Simulation summary

Within r2SCAN+SOC, the (110) surface of CsRbBr2F2 [I4mm] (11.8 Å film) (remark: doubtful: it includes the strain energy of another functional's geometry) is found to have a γ_surf of 0.11 J/m².

Within DFT-PBEsol, the (010) surface of LaYFe2CGe2 [Cm] (4.0 Å film) is found to have a γ_surf of 1.85 J/m².

The (100) surface of MnNi5 [Cmmm] (7.0 Å film) was studied in DFT-PBEsol, where its γ_surf equals 2.68 J/m².

Within vdW-DF3-opt2, MgIn₂ (001) [C2/c] (20.6 Å film) (remark: doubtful: it includes the strain energy of another functional's geometry) is found to have a γ_surf of 0.62 J/m².

Within rev-vdW-DF2, La₂RhAs₂ (112̄0) [P6₃/mmc] (8.5 Å film) (remark: doubtful: it includes the strain energy of another functional's geometry) is found to have a γ_surf of 1.27 J/m².

Within DFT-HSE06, Au₂Zn₃ (100) [Fdd2] (6.9 Å film) (remark: doubtful: it includes the strain energy of another functional's geometry) is found to have a γ_surf of 0.67 J/m².

CrRh₂ (0001) [P6₃/mmc] (12.7 Å film) was studied in PET-OMat-S (machine-learned potential), where its γ_surf equals 1.53 J/m².

Within DFT-PBEsol, HgZnO₂ (112̄0) [R3̄m] (9.6 Å film) is found to have a γ_surf of 0.47 J/m².

Within DFT-HSE06, Hf₂N (001) [Pnnm] (6.4 Å film) (remark: doubtful: it includes the strain energy of another functional's geometry) is found to have a γ_surf of 2.53 J/m².

Within DFT-r2SCAN, CsIF₆ (112̄0) [R3̄] (4.1 Å film) is found to have a γ_surf of 0.11 J/m².

Co₈Al (100) [I4/mmm] (11.1 Å film) was studied in MEAM (force field), where its γ_surf equals 2.15 J/m².

K₂CdGeSe₄ (001) [I4̄2m] (6.8 Å film) was studied in DFT-PBEsol, where its γ_surf equals 0.68 J/m².